DFT results

Calculations on KLi2F3 in Immm with DFT-LDA yield a computed smallest direct gap of 7.518 eV.

With HISS, we obtain for Cd4SSe2Te in R3m, rhombohedral (-1% biaxial strain in the (10-10) plane) a computed smallest direct gap of 1.163 eV, an energy relative to the unstrained cell of 1.432 meV/atom and a mean in-plane stress, positive in tension of -0.790 GPa.